First-principles data

| Compound | Symmetry | System | Theory | Remark | Result | expt. |
|---|---|---|---|---|---|---|
| Na4Zn3S5(015) surface | No. 62 | - | r²SCAN | - | surface energy 0.5 J/m² | - |
| LaNi4Ru(100) surface | No. 65 | - | r²SCAN | - | surface energy 1.9 J/m² | - |
| Pd4Pt4Bi(411) surface | No. 139 | - | r²SCAN | - | work function 5.0 eV | - |
| CuAlSi2N4(110) surface | No. 7 | - | r²SCAN | may be polar | surface energy 2.1 J/m² | - |
| Na8Al6HSi6O26Br | P1 | - | r²SCAN | - | computed band gap 3.6 eV | - |
| Mn2ZnAl | P4/mmm | - | r²SCAN | - | volume 14 Å³ per atom | - |
| Sr4Nd4Ga3AlO16 | C2 | - | rev-vdW-DF2 | 4f levels left out | computed band gap 3.6 eV | - |
| HgSb2O6 | No. 162 | - | HSE06 | - | computed least direct gap 2.93 eV; computed band gap with spin-orbit coupling 2.06 eV | - |
| ZrFeCo(010) surface | No. 74 | - | r²SCAN | - | surface energy 2.3 J/m² | - |
| hexagonal YSi2 | - | - | r²SCAN+rVV10 | - | density 4.24 g/cm³; energy above competing phases 91 meV/atom; cohesive energy 5.24 eV/atom; states at Fermi level 0.61 per eV per atom | density 4.265 g/cm³ (hexagonal, X-ray) |
| ZnAl4As4Se | No. 160 | - | r²SCAN | - | volume 23 Å³ per atom | - |
| KNiBO3 | P213 | neutral O vacancy, O-rich | r²SCAN+U | - | formation energy 6.1 eV | - |
| CuIn17Sb6S36 | No. 6 | - | HSEsol | - | formation energy -0.5 eV per atom | - |
| LiMg2InTe4 | No. 31 | non-spin-polarized | r²SCAN+rVV10 | - | volume 33 Å³ per atom | - |
| alpha-LiGaGeO4 | - | - | r²SCAN | - | shear modulus 36 GPa; Young's modulus 96 GPa | - |
| CsPaSb2 | No. 164 | - | r²SCAN+rVV10 | - | shear modulus 14 GPa; Young's modulus 36 GPa | - |
| RbPb2I4Br | I4/mcm | (001) surface | HSE06, as a correction to r²SCAN+rVV10 | about 0.9 eV more on a face of like energy; the crystal distorts in a learned potential | ionisation energy by HSE06 5.51 eV; electron affinity by HSE06 2.43 eV | - |
| CoF2 | P42/mnm | - | r²SCAN+U | - | net magnetic moment 0.0 μB per atom | - |
| BaO | No. 187 | - | HSE06 | - | computed least direct gap 3.56 eV | BaO (NaCl type, Fm-3m): smallest direct gap 3.98 eV (single crystal, 2 K, direct gap at X point) |
| BaSrSi3O8 | No. 14 | - | r²SCAN | - | formation energy -3.2 eV per atom | - |
| Ta5Os8Ir27 | No. 187 | - | r²SCAN | - | volume 14 Å³ per atom | - |
| Ta4C5 | No. 87 | - | r²SCAN | - | volume 12 Å³ per atom | - |
| 1T-HfS2 | - | - | r²SCAN+rVV10 | - | density 6.00 g/cm³; energy above competing phases -87 meV/atom; cohesive energy 6.09 eV/atom | density 6.03 g/cm³ (hexagonal, theoretical density) |
| Ag4Ir6O19 | Imm2 | neutral O vacancy, O-rich | r²SCAN | - | formation energy 0.4 eV | - |
| MgWO4(100) surface | No. 215 | - | r²SCAN | - | surface energy 0.8 J/m² | - |
| Ag4AuGa3(SO4)8 | P-1 | - | r²SCAN | - | density 4.36 g/cm³; cohesive energy 4.18 eV/atom | - |
| SrHg4TeS4 | C2 | - | HSE06 | - | computed least direct gap 1.42 eV; computed band gap with spin-orbit coupling 1.35 eV | - |
| Ba3CaMgSi2N6 | No. 43 | - | r²SCAN | - | computed band gap 2.2 eV | - |
| Hg2Ta2O7 | No. 152 | - | HSE06 | - | computed band gap 2.3 eV | Hg2Ta2O7 (Fd-3m): band gap 1.8 eV (n-type electrode) |
| ThNiGe2 | Cmcm | (131) surface, no spin | r²SCAN | - | work function 3.9 eV | - |
| SrCo2GeN | Cmcm | - | r²SCAN | - | formation energy -0.4 eV per atom | - |
| Ba24BeHf5O36 | P-1 | - | r²SCAN0 | - | formation energy -3.0 eV per atom | - |